DFT results

Fe5Pt3Ni2 (P4/mmm), -0.75% uniaxial strain along [100] by DFT (PBE) => DOS within ~0.2 eV of E_F 0.658 states/eV per atom, spin polarization ratio near the Fermi energy -48.46 %, maximum site-projected spin moment 2.885 μ_B